First-principles data

rSCAN gives Hf3Si (Pmmn) a computed energy band gap of 0.00 eV.
PET-OMat-S (machine-learned potential) gives TaAu3 (Pmmn) a bulk elastic modulus of 168 GPa.